B3LYP-D4/C-PCM with no outer waters predicts that [Mn(C₂H₄NO₂)(H₂O)₄]⁺(aq) (octahedral, sextet, ligand bound by 1 amine N and 1 carboxyl O; ligand, in any protonation state: glycinate) has an oxygen–hydrogen bond length for the most positive hydrogen of 0.971 angstrom, a ZPE correction of 432.9 kJ/mol and a coordination number of Mn of 6.

B3LYP-D4/C-PCM with no outer waters gives [Ta(O₂)₂(OH)(H₂O)₃] dissolved in water (distorted dodecahedral, singlet, ligand bound by 4 O; ligand, in any protonation state: peroxide) an oxygen–hydrogen bond length for the most positive hydrogen of 0.973 angstrom, a ZPE correction of 260.6 kJ/mol and a coordination number of Ta of 8.